DFT results

We ran r²SCAN on InCa2S2Br3 in C2/m, No. 12 and found that its smallest principal value of the conduction-band effective mass tensor is 0.21 m_e, its largest principal value of the conduction-band effective mass tensor is 16.18 m_e, its electron density-of-states effective mass is 0.76 m_e, its splitting between the lowest and next conduction bands at the conduction band minimum is 0.63 eV, its smallest splitting between the lowest and next conduction bands near the conduction band minimum is 0.57 eV and its smallest principal effective mass of holes is 0.72 m_e.